Computed values

monoclinic lead tin telluride Pb5SnTe6 [C2/m], ε_biax = +0.75% in the (100) plane / HSE06 hybrid DFT / mean atomic volume 34 Å^3/atom
orthorhombic intermetallic Mo2Pt3Ag3 [Amm2] / MACE-MPA-0 (machine-learned potential) / mean atomic volume 16 Å^3/atom
monoclinic KRbLaYTe4 [P2/m], ε_biax = -0.8% in the (001) plane / r2SCAN+SOC / mean atomic volume 38 Å^3/atom
orthorhombic cesium palladium telluride Cs2PdTe2 [Immm] / r2SCAN meta-GGA / mean atomic volume 39 Å^3/atom